According to DFT (PBE), In4Al3GaAs4Sb4 [R3m] has an energy of mixing from InGaAsSb and InAlAsSb in the R3m structure of 0.579 meV/atom. At the DFT (PBE) level, Ga3AlIn4As4Sb4 [R3m] shows an energy of mixing from InGaAsSb and InAlAsSb in the R3m structure of 0.589 meV/atom.